Simulation summary

bare Cu(111), reaction [C2H5O]* + Hf(NEtMe)4 → NEtMe* + [C2H5O]Hf(NEtMe)3 (Hf(NEtMe)4 = tetrakis(ethylmethylamido)hafnium) at a full inhibitor layer of ethanol (bound by EtOH → C2H5O* + ½ H2; 4.7 per nm²), 1.48 nm² cell, gas at 10 Pa; transition-state theory on optB88-vdW//r2SCAN+rVV10 (remark: not checked against measurements; a surface atom is drawn up, over an unknown barrier; with estimated vibrations); −kB d ln k_des/d(1/T) of the gaseous product at 250 °C 0.94 eV; log10(k_des/s⁻¹) of the gaseous product at 250 °C 10.0